| formula | symmetry | theory | remark | energy of mixing from HYO2 and HGaO2 in the Pmn21 structure [meV/atom] |
|---|---|---|---|---|
| H2YGaO4 | Pm | AM05 | doubtful: it includes the strain energy of another functional's geometry | 70.76 |